First-principles data

Task: estimate the rev-vdW-DF2 result for the band of the Si-O stretch of OH bonded to Si (the higher in wavenumber of 2 such; one mode per cell) at the reacting site after the step O-H* + O-Hf(OH)3* → (O)2Hf(OH)2* + H2O (earlier: HfCl4 binds at O-H and loses Cl as HCl, then H2O replaces the grafted group's Cl with OH, releasing HCl (three times)) on SiO2 (amorphous, surface OH: 4.1 nm⁻²) (simulation cell of 1.5 nm²) (remark: one small patch, and a learned potential made the glass; the product may have lower forms).
Answer: mean length of the bonds involved in the stretch 1.602 Å